Calculated properties

formula	space group	method	remark	energy of formation [eV/atom]
CaCu$_{2}$In	#225	optB88-vdW	doubtful: it includes the strain energy of another functional's geometry	-0.2